compound & system & method & remark & O 1s binding energy (referenced to the vacuum level of the adsorbate-free surface, calibrated to one measured line) [eV] & oxygen 1s core-electron binding energy shift (ΔCEBE) from the same level in the substrate [eV] \\
\hline
α-cristobalite SiO2(101) with 4.9 single silanols per nm² & O atom (bonded to O and Si of the surface) of adsorbed atomic O, coverage 0.61 per nm² & HSE06 ΔSCF on r²SCAN+rVV10 geometries & its lab check passed, but had no case like this; at best metastable, as a reacted form is lower; a bond of the surface opens; less sure, as electrons probably drifted into a level that the hole pulls down & 539.00 & 1.05 \\